DFT results

| Formula | System | Functional | Remark | Result |
|---|---|---|---|---|
| bare NiO(100) surface | reaction Ni* + B(CH3)3(g) → [1 B in Ni's place, with 1 CH3 adsorbed]* + Ni(CH3)2(g) at a top Ni atom (originally bonded to 5 O), 1.38 nm² cell | RPBE//r2SCAN+rVV10 | not checked against measurements; another spin state is close in energy | reaction energy of the conversion 1.17 eV |
| layered hexagonal (held flat) AlN with Zr on 6.25% of the cation sites and compensating vacancies on 2.08% of the cation sites | clamped to the wurtzite phase's (0001) plane at +2% biaxial strain, one quasi-random Al44Zr3N48 cell | r2SCAN+rVV10 | - | volume per cation site 19.36 Å³; c/a ratio 1.349; mean in-plane stress (positive if tensile) -16.5 GPa |